Computed values

| crystal | symmetry | case | functional | remark | result |
|---|---|---|---|---|---|
| cubic indium oxide | - | Tc_In defect, S = 1/2 center of charge +3 and roughly C2 symmetry, on the In site coordinated by 6 O at 2.19 Å on average | DD-PBE0 on HSE06 geometries | - | total indium spin population 0.03 electrons; total oxygen spin population 0.20 electrons; total technetium spin population 0.78 electrons |
| Si2CN4 (silicon carbodiimide nitride) | Aea2, no. 41 | Cr_i defect | r2SCAN with HSE06 band edges | a lower state may be missing; less sure for a partly filled d or f shell; the carriers may be the host's own; a charge may not be stable; the host's gap may be too narrow | (-1/-2) defect level above the top of the valence band 4.54 eV; (-1/-2) defect level below the bottom of the conduction band 1.23 eV |
| α-alumina | R-3c, no. 167 | nearest-neighbor Mg_Al–C_Al pair, charge +2, spin 1, about C1 symmetry, nucleus: Al with 6 O at 1.79 to 2.01 Å, 3.3 Å from the atom with the most spin | r2SCAN on HSE06 geometries | the isotropic part lacks core polarization | isotropic ²⁷Al HFCC -12.4 MHz; ²⁷Al dipolar hyperfine coupling b (A∥ = a_iso + 2b) 0.51 MHz |
| hydroxylated monoclinic HfO2(-111) with terminal and bridging OH densities of 2.3 and 2.3 nm⁻² respectively | - | band of the umbrella of CH3 bonded to In (2 modes per cell) at the reacting site after the step O-H* + InMe3 → O-InMe2* + CH4, cell area 1.3 nm² | PBEsol | such values missed their lab check in r2SCAN+rVV10; another conformer than in r2SCAN+rVV10; noisy force constants; the product may have lower forms | intensity-weighted ⟨ν̃_harm⟩ 1135 cm-1 |
| interstitially incorporated Ca in amorphous Ta3N5 | - | q = +2, average of the lowest-energy sites of the cells | r2SCAN | this method missed its lab check; a learned potential made the glass | nearest-neighbour distance from Ca 2.33 angstrom |
| V_N–F pair near the Al2O3/GaN(0001) heterointerface | - | 6.2 Å deep in GaN, interface 2, N-face (000-1) GaN/Al2O3 | HISS | one site in one model; not checked against measurements | detachment energy of fluorine as a free atom, with the charge state staying at +2 6.50 eV; detachment energy of fluorine as a free atom, with the charge state staying at +1 3.94 eV; detachment energy of fluorine as a free atom, with the charge state staying at 0 4.61 eV; energy released on binding a free F atom when EF lies at the top of the GaN valence band 5.68 eV; energy released on binding a free F atom with the Fermi level in the middle of the GaN band gap 5.23 eV; BE w.r.t. free F atom (positive = bound, EF at GaN CB edge) 4.16 eV |
| NH3/Rh(100) adsorption system | - | - | rev-vdW-DF2 | this method missed its lab check | adsorption energy E_ads (negative = bound) -1.17 eV |
| h-boron nitride | - | nearest-neighbor Mg_B–B_N pair, using measured cell parameters, net charge -1 | r2SCAN | such values missed their lab check, which had only other elements | initial-state ΔBE(B 1s) vs. defect-free crystal (single atom at r = 1.3 Å from defect center) -2.72 eV; initial-state ΔBE(B 1s) vs. defect-free crystal (single atom at r = 2.0 Å from defect center) -1.62 eV; initial-state ΔBE(B 1s) vs. defect-free crystal (single atom at r = 2.1 Å from defect center) -1.70 eV; initial-state chemical shift of the B 1s binding energy with respect to the defect-free host, averaged over 2 atoms located 2.7 Å from the center of the defect -1.55 eV; initial-state ΔBE(B 1s) vs. defect-free crystal (single atom at r = 3.0 Å from defect center) -1.43 eV; initial-state ΔEB(B 1s), defective minus perfect crystal, for a single atom 3.1 Å from the defect centre (lower signed value of 2 site types there) -1.38 eV |
| ordered Ga0.25Al0.75P | P-43m, no. 215 | Nb_Ga defect, chemically ordered alloy | r2SCAN with HSE06 band edges | such peaks were too low in GaN | free-to-bound emission peak (radiative electron capture, initial q = +1) 1.18 eV |
| CoSi (cobalt monosilicide) | P213, no. 198 | S bound to the Si vacancy, S adjacent to 7 Co and 6 Si, including the cost of creating the Si vacancy, relative to gas-phase S2 and pure silicon | PBEsol on rescaled r2SCAN geometries | not checked against measurements | solution energy without ZPE correction 1.24 eV; heat of solution with the ZPE correction calculated in r2SCAN 1.28 eV |
| amorphous Ga-Zn oxide (Ga:Zn = 1:5) | - | Zn atom (neighbours O at 1.89 and 1.95 Å; nearest metal Zn at 2.65 Å; 2.07 Å from the defect) with the most spin in its sphere at an O vacancy holding one H (charge 0; as H on metal; the missing O was bonded to 4 Zn; nearest metals Zn at 1.9 Å, Zn at 2.0 Å, Zn at 2.1 Å, Zn at 2.4 Å and Zn at 3.6 Å) | LAK on r2SCAN geometries | not checked against measurements; a learned potential made the glass; the isotropic part lacks core polarization; this form is never the stable one in HSE06 | Fermi contact term a_iso for ⁶⁷Zn 435 MHz; smallest-magnitude principal value of the ⁶⁷Zn hyperfine tensor 423 MHz; ⁶⁷Zn hyperfine principal value (intermediate in magnitude) 427 MHz; ⁶⁷Zn HFC tensor principal value of greatest magnitude 457 MHz |
| amorphous In-Ga-Zn oxide (In:Ga:Zn = 4:1:1) | - | In atom (bonded to 6 O; to 5 O without the defect; 3.90 Å from the defect) at an O vacancy with one H 2.5 Å away (charge -1; as H on metal; the missing O was bonded to 4 In; the metals nearest to the vacant site are In at 1.9 Å, In at 2.0 Å, In at 2.0 Å, In at 2.4 Å and In at 3.7 Å) | r2SCAN | not checked against measurements; a learned potential made the glass; the structure isn't a minimum in HSE06; it may ionize in a larger cell; metals trap two of the electrons, and in HSE06 such forms are almost never as stable as charge +1; includes a lasting rearrangement of the glass; without the cell's charged background, about 0.2 eV higher per unit of positive charge; with the core hole its sign may differ | In 1s BE shift (initial state only) vs. mean In BE of the defect-free film -0.09 eV; initial-state indium 1s core-electron binding energy minus that of the same atom without the defect -0.22 eV |
| dissociation of [Sr(C6H5O2)(H2O)7]⁺ into [Sr(C6H4O2)(H2O)6], H2O and H⁺ in water | - | ligand, in any protonation state: catecholate | PBE0-D3(BJ)/SMD//B3LYP-D4 with 12 explicit outer waters | the same calculation in ωB97M-V/SMD missed its lab check; the method's mean absolute error on like measurements is 2.2 log units | acid dissociation exponent at 25 °C 5.8 |
| Ta(110) (clean surface) | - | ordered monolayer of the alcohol C12H26O (R-OH → RO* + ½ H2, R = dodecyl) | BEEF-vdW on rev-vdW-DF2 geometries | not checked against measurements; a small difference, which magnifies errors | differential reaction energy per molecule from 3.72 to 4.35 molecules/nm² (negative = favorable) -3.4 eV; differential reaction energy per molecule from 4.35 to 5.21 molecules/nm² (negative = favorable) -1.6 eV |
| an O vacancy with added 2 H near the interface of Al2O3 on Ge(001) | - | 0.4 Å into the amorphous Al2O3 from interface 1, the upper (001) face of Ge against Al2O3 | HSE06 | one site in one model | total spin magnetisation in charge state -2 0.00 Bohr magnetons |
| amorphous indium gallium oxide with an atomic In:Ga ratio of 1:5 | - | Ga atom (bonded to 4 O; 2.93 Å from the defect) at an O vacancy (charge +2; the missing O was bonded to 3 Ga; nearest metals Ga at 2.2 Å, Ga at 2.6 Å, Ga at 2.9 Å, Ga at 3.1 Å and Ga at 3.1 Å) | HSE06 on r2SCAN geometries | such values missed their lab check; a learned potential made the glass; the sign means little, as η is near 1 | ⁷¹Ga C_Q 12.8 MHz |
| the gas-phase protolysis Cu(dmap)2 + CH3CH(CH3)OH → Cu(CH3CH(CH3)O)(dmap) + Hdmap | - | Hdmap: 1-dimethylamino-2-propanol, dmap: 1-dimethylamino-2-propoxide | ωB97M-V//ωB97X-D3(BJ) | this method missed its lab check on transition metals' reaction enthalpies | enthalpy change of the reaction at 298 K 87.1 kJ/mol; Gibbs free energy of the products relative to the reactants at 100 °C and 1 bar 76.0 kJ/mol; Gibbs free energy of the products relative to the reactants at 200 °C and 1 bar 73.8 kJ/mol; Gibbs free energy of the products relative to the reactants at 300 °C and 1 bar 71.8 kJ/mol; Gibbs free energy of the products relative to the reactants at 400 °C and 1 bar 69.8 kJ/mol |
| the reaction Sc(acac)3* → Sc(acac)2* + acac* on Al/Sc-terminated Al3Sc(111) precovered with 3.4 C2H5 per nm² | - | 2.03 nm² cell, acac: acetylacetonate | r2SCAN+rVV10//rev-vdW-DF2 | the same calculation in rev-vdW-DF2 missed its lab check on clean surfaces' barriers; the layer rearranges into a higher form than its reference, and a lower one may exist; DFT didn't follow the whole path | ETS − EIS, with the adsorbed reactant as initial state 0.86 eV |
| C-type yttrium oxide | - | Zn_Y defect, Y sublattice position coordinated by 6 O atoms, mean separation 2.28 Å, total spin magnetization 0 μB (charge state -1), 1 μB (charge state -2) | HISS | it has rearranged away from the named sites; one charge is never the lowest (negative U); one vibration describes it poorly; from an extrapolated curve; such barriers missed their lab check, and real ones can be far lower | classical electron capture barrier at charge -1 from the configuration coordinate diagram 0.38 eV; ΔEb for e⁻ capture (Marcus), initial charge state -1 0.38 eV |
| amorphous Si3N4 with surface concentrations [F] = 4.3 nm⁻² and [NH] = 4.3 nm⁻² | - | etch step F2(g) → F (on a further H) + F (on a further Si), with the surface's N-Si and Si-N and N-H and Si-N parted, which frees HF, with the surface's N-Si, N-Si and N-N formed (the first reaction of F2 near the Si-N back bond (to *NH) of (*N)2(*NH)SiF), at a site with one Si that starts bonded to F at 1.59, N at 1.69, N at 1.80 and N at 1.84 Å, 1.16 nm² cell | r2SCAN+rVV10 | this method missed its lab check on barriers; another bond may react more easily; its edge-sharing tetrahedra may be unusually reactive; no saddle was found; one patch of a glass that a learned potential made; one site of one small amorphous model; the surface is metastable, as it has a lower form | activation energy barrier with the start of the path taken as zero 0.00 eV |
| polar orthorhombic (Pca21) HfO2 with Al on 3.12% of the cation sites and P on 3.12% of the cation sites | - | stress-free, one quasi-random Hf30AlPO64 cell, single domain, axis 1 the long one and 3 along the polarization as counted from fluorite | LDA | not checked against measurements; a more distorted form of the stress-free polar phase is lower | piezoelectric constant e33 -1.43 C m⁻²; piezoelectric constant e31 -1.67 C m⁻²; piezoelectric constant e32 -1.51 C m⁻²; piezoelectric constant e15 -0.19 C m⁻²; piezoelectric constant e24 0.82 C m⁻² |
| YAG (Y3Al5O12) | Ia-3d | vanadium (V, which isn't a vacancy) on Y's site | G0W0 from r2SCAN + r2SCAN relaxation energies | less sure for a partly filled d or f shell; the host's gap may be too narrow; not converged with the cell's size; not checked against measurements | (+2/+1) defect level above the top of the valence band 1.38 eV |
| Zn-W co-doped h-BN-like GaN (12.5% Zn, 4.17% W of cation sites), constrained to be planar | - | zero pressure, one Ga40Zn6W2N48 SQS | PBEsol | not checked against measurements | energy above the wurtzite phase 348.4 meV per formula unit |
| amorphous indium zinc oxide with an atomic In:Zn ratio of 1:3 | - | O atom (bonded to 4 Zn; to 1 In and 3 Zn without the defect; 3.90 Å from the defect) at interstitial H (charge -1; as a hydroxyl; nearest metals Zn at 2.3 Å, Zn at 2.4 Å, Zn at 2.4 Å, In at 2.7 Å and Zn at 2.8 Å) | HSE06 on r2SCAN geometries | such values missed their lab check; a learned potential made the glass; it may ionize in a larger cell; metals trap two of the electrons, and in HSE06 such forms are almost never as stable as charge +1; includes a lasting rearrangement of the glass | C_Q(¹⁷O) -1.40 MHz |